Simulation summary

* orthorhombic carborundum [Imm2], -0.8% (100) biaxial strain: PET-OMat-S (machine-learned potential) Tr(κ$_{L}$)/3 at room temperature 233.0 W m-1 K-1, orientation-averaged phonon thermal conductivity at room temperature for isotopically pure material 252.4 W m-1 K-1 [measured: unstrained SiC (phase not stated): thermal conductivity = 4.9 W/(cm K) (substrate)]
* tetragonal SiS2 [I-42d]: r²SCAN Tr(κ$_{L}$)/3 at room temperature 14.61 W m-1 K-1, κ$_{ph}$(300 K) perpendicular to the c axis 13.09 W m-1 K-1, orientation-averaged phonon thermal conductivity at room temperature for isotopically pure material 14.87 W m-1 K-1